Computed values

Q: What does DFT-r2SCAN give for Ba$_{4}$Al$_{5}$ [P6$_{3}$/mmc]?
A: The max. phonon frequency is 295 cm⁻¹, the phonon band center is 143 cm⁻¹, the Debye temp. (from avg. phonon frequency) is 274 K, the width of the largest phonon bandgap is 43 cm⁻¹, the E$_{ZPE}$ is 26.6 meV per atom and the mass-specific isochoric heat capacity at 298 K is 0.312 J/g·K.

Task: estimate the r2SCAN+rVV10 result for Ca$_{3}$Se$_{2}$S [P$\bar{3}$m1] (calculated at 600 K).
Answer: lattice thermal conductivity along the a axis 4.7 W/(m·K), lattice thermal conductivity along the b axis 4.7 W/(m·K) and lattice thermal conductivity along the c axis 4.1 W/(m·K)

Q: What does PBEsol + SOC give for ZrAuGa [P$\bar{6}$m2]?
A: The ω$_{p}$ is 2.5 eV, the v$_{F}$,rms is 0.33 ×10⁶ m/s, the Allen–Dynes logarithmically averaged phonon energy is 12 meV, the coupling-weighted RMS phonon energy is 14 meV, the electron-phonon coupling constant λ times mean square phonon energy is 62 meV² and the phonon energy ħω where cumulative λ(ω) reaches λ/2 is 12 meV.

Q: What does r2SCAN+U give for BaMn(PO$_{4}$)F$_{2}$ [P2$_{1}$/c]?
A: The P–O nearest-neighbor distance is 1.52 Å, the Mn–F nearest-neighbor distance is 1.87 Å, the Mn–O nearest-neighbor distance is 1.87 Å and the Ba–F nearest-neighbor distance is 2.61 Å.

Task: estimate the DFT-r2SCAN result for Mg$_{2}$B$_{24}$C [P$\bar{4}$n2].
Answer: average on-site force constant of Mg 192 N/m, average on-site force constant of B 355 N/m and average on-site force constant of C 392 N/m

Task: estimate the r2SCAN+U result for Ca3Mn2Si3O12 [I41/a].
Answer: max. phonon frequency 995 cm⁻¹, phonon band center 439 cm⁻¹, Debye temp. (from avg. phonon frequency) 843 K, width of the largest phonon bandgap 130 cm⁻¹, E$_{ZPE}$ 81.7 meV per atom and mass-specific isochoric heat capacity at 298 K 0.683 J/g·K

Q: What does DFT-r2SCAN give for CuGaTeS [I212121] (at 300 K)?
A: The phonon thermal conductivity in the a direction inside one 100 nm grain is 2.8 W/(m·K), the κ$_{L}$ ∥ b (within one 100 nm grain) is 3.0 W/(m·K) and the grain-interior phonon thermal conductivity parallel to c at 100 nm grain size is 2.4 W/(m·K).

Q: What does DFT-HSE06 give for cesium tetrabromomanganate(II) [Pnma]?
A: The electronic contribution to the dielectric constant is 2.82, the refractive index is 1.68, the double refraction is 0.023, the normal-incidence reflectance below the band gap is 0.064 and the electronic polarizability volume is 24.0 Å³ per formula unit.